First-principles data

formula & method & Curie-Weiss temperature by linear response [K] \\
\hline
orthorhombic Gd$_{2}$TiO$_{5}$ & r²SCAN linear response & -15 \\